Simulation summary

Crystal, Symmetry, Case, Theory, Remark, "Equilibrium Ea for diffusion via vacancies, from the ground-state site [eV]"
Ta, Im-3m, dissolved Sc, DFT-r2SCAN, this method missed its lab check on differences between solutes, 3.42
gold, Fm-3m, dissolved Co, DFT-r2SCAN, this method missed its lab check on differences between solutes, 1.02
Al, Fm-3m, dissolved W, RPBE on r2SCAN geometries, the same calculation in r2SCAN missed its lab check on differences between solutes, 2.90